DFT results

With r2SCAN+rVV10 shifted to the HSE06 gap, we obtain for Si(SO4)2 in C2/m a zero-frequency electronic refractive index of 1.62, a high-frequency dielectric constant of 2.61, an index of refraction at 589 nm of 1.63, a long-wavelength birefringence of 0.111, a Δn(589 nm) of 0.115 and an Abbe number of 86.
Calculations on Rb3La2PrTe6 in C2/m with HSE (remark: 4f levels left out) yield a theoretical band gap of 2.13 eV.
Calculations on lead dioxide in P21/m, monoclinic with r2SCAN+rVV10 yield an average QTAIM charge of Pb of 1.56 e and an average QTAIM charge of O of -0.78 e.
With r²SCAN, we obtain for SnBF4 in P21/c an ε1 at 633 nm of 4.8 and an imaginary part of the dielectric function at 633 nm of 9.3.
With r²SCAN, we obtain for Ba2In in I4/mmm a ΔEf of -0.41 eV/atom.
With r2SCAN+rVV10, we obtain for Hg4Te3S in R3m, rhombohedral a distance between the nearest mercury and sulfur atoms of 2.55 angstrom and a distance between the nearest mercury and tellurium atoms of 2.80 angstrom.
With r²SCAN, we obtain for Zr3Zn in Pm-3n a dNN(Zr–Zr) of 2.74 angstrom and a distance between the nearest zirconium and zinc atoms of 3.07 angstrom.
Calculations on YbMoO4Cl in P-1, triclinic with r²SCAN yield an effective electron mass at 5° to the [011] direction of 30 mₑ and an effective electron mass at 12° to the [01−1] direction of 49 mₑ.
Calculations on CaMg2N2 in P-3m1 with r2SCAN shifted to the HSE06 gap yield a zero-frequency electronic refractive index of 2.20, a high-frequency dielectric constant of 4.85, an index of refraction at 589 nm of 2.31, a long-wavelength birefringence of 0.085, a Δn(589 nm) of 0.098 and an Abbe number of 15.
Calculations on Nb2As in Pnma, orthorhombic with r²SCAN yield a distance between the nearest niobium and arsenic atoms of 2.57 angstrom.
With r2SCAN+U, we obtain for CuNiP2O7 in P-1, triclinic a Cu 3d orbital occupancy per atom of 9.2, a Cu 3d-band center vs. VBM (occupied states) of -3.20 eV, a Ni 3d orbital occupancy per atom of 8.2, a Ni 3d-band center vs. VBM (occupied states) of -2.16 eV, a P 3p orbital occupancy per atom of 1.1 and a P 3p-band center vs. VBM (occupied states) of -5.67 eV.
With r²SCAN, we obtain for MnIrS3 in R-3, rhombohedral an average QTAIM charge of Mn of 1.30 e, an average QTAIM charge of Ir of 0.64 e and an average QTAIM charge of S of -0.65 e.